Computed values

| formula | symmetry | system | method | calculated electronic band gap [eV] | measured |
|---|---|---|---|---|---|
| BaPbZr2O6 | Pmm2, orthorhombic | - | DFT-PBEsol | 3.4 | - |
| Cu3Au-type HfRh3 | - | - | AM05 | 0.0 | band gap = 0 eV (Cu3Au type, a metal, no gap) |
| TiNbSi4 | F222 | +0.5% biaxial strain in the (100) plane | revPBE | 0.0 | - |
| Ga7Te10 | R32, rhombohedral | - | HSE06@PBE | 1.6 | - |
| ordered Si0.5Ge0.5 | Imm2, orthorhombic | - | WC | 0.4 | Si0.5Ge0.5 (alloy, amorphous): optical gap = 1.43 eV (film, hydrogenated a-Si,Ge:H, about 50 at.% Ge, magnetron sputtered, Tauc plot) |
| alpha-Sn2P2O7 | P21/c | -0.5% biaxial strain in the (001) plane | HSE06@PBE | 4.2 | - |
| ReNbS2Te2 | - | two-dimensional structure, strained +1.2% along both in-plane axes | DFT-HSE06 | 1.2 | - |
| InGa3Se2S2 | P3m1, trigonal | +3.6% biaxial strain parallel to (0001) | HSEsol | 0.9 | - |